a (101)-oriented Ti₂Ag surface [I4/mmm, #139] (11.4 Å thin film) was studied in PBE, where its work function Φ equals 3.44 eV.

Within SCAN, Sb substituting for S in Ag2S [Cmcm] (1 in 8) (remark: doubtful) is found to have a net μ_spin per cell of 0.001 μ_B and a maximum site-projected spin moment of 0.000 μ_B.

a (100)-oriented orthorhombic WP surface (5.8 Å thin film) was studied in PBE, where its work function Φ equals 5.04 eV.

Within MACE-MPA-0 (machine-learned potential), HfSnSi2O8 [P-1] is found to have an average volume per atom of 10.1 Å^3/atom.

Neutral V_Zn (site 2 of 2) in MgZn₂Te₃ [P4̄m2, #115] (24-atom cell, chemical potentials of the pure elements) was studied in PET-OMat-S (machine-learned potential), where its ΔEf equals 2.31 eV.

Ge5Si [Cm] was studied in PBE, where its calculated HOMO-LUMO gap equals 0.142 eV.

Within r²SCAN+D3(BJ), neutral V_Al in wurtzite AlAs (48-atom host supercell, As-rich regime) (remark: doubtful: it includes the strain energy of another functional's geometry) is found to have a ΔEf of 3.66 eV.

a (112̄0)-oriented PtSeTe surface [P3m1, #156] (7.8 Å thin film) was studied in PBE, where its surface energy per unit area equals 0.77 J/m².

Within MACE-MPA-0 (machine-learned potential), ordered Zr₀.₂₅Hf₀.₇₅O₂ [C222, #21] is found to have an arithmetic mean of the Voigt and Reuss shear moduli of 42.57 GPa, a polycrystalline Young's modulus (Hill) of 117.4 GPa, a largest normal-mode wavenumber at the simulation cell's Brillouin-zone center of 702.2 cm^-1, a polycrystalline Poisson's ratio ν (Hill average) of 0.379, a longitudinal sound speed in the polycrystalline material of 5.502 km/s and a polycrystalline shear wave velocity of 2.426 km/s.

The (010) surface of GeSiO4 [P21/c] (4.3 Å film) was studied in HSE06@PBE, where its electron affinity equals 5.03 eV.

A sheet of Sb2Se2Te [R3m] (2 layers) was studied in LDA (remark: doubtful), where its electron affinity equals 4.58 eV.

Neutral Sᵢ in GeSSe [P3m1, #156] (cell size N_atoms = 24) was studied in PBE+D3(BJ) (remark: doubtful), where its DOS within ~0.4 eV of EF equals 0.248 states/eV per atom.

Within PBE, a (0001) film of Ga2O3 (about 9 Å thick, with In for the outermost Ga) is found to have an ionization potential of 5.39 eV.

Within r²SCAN, a vanadium substitutional on titanium (site 1 of 4) in Ti₆CN₅ [P2/m, #10] (8.33% V doping) is found to have a DOS within ~0.4 eV of EF of 0.402 states/eV per atom.

Within PBEsol, a neutral Ta vacancy in TaAsO5 [P4/nmm] (28-atom cell) is found to have a net μ_spin per cell of 5 μ_B and a maximum site-projected spin moment of 0.922 μ_B.

Within PBE, a (101̄0)-oriented hexagonal ZnS surface (13.3 Å thin film) is found to have an ionization potential of 6.01 eV. As measured, ZnS (phase not stated) has an ionisation energy of 7.5 eV (photothreshold).